DFT results

At the r2SCAN+rVV10 level, a free-standing (011) film of 8 cation layers cut from polar orthorhombic (Pca21) Hf0.5Zr0.5O2 (polar axis c, Hf and Zr in alternate planes, with 1 × (O replaced by 2 Cl) on each face per 37 Å² cell, faces named by its polarization as cut) (remark: not checked against measurements; the film left that phase as it relaxed, and what it became depends on the search) shows an excess stress per face along the cell's 5.25 Å edge (positive if tensile) of 1.04 N/m, an excess stress per face perpendicular to the cell's 5.25 Å edge (positive if tensile) of 1.37 N/m and a magnitude of the shear excess stress per face along the cell's 5.25 Å edge of 0.34 N/m.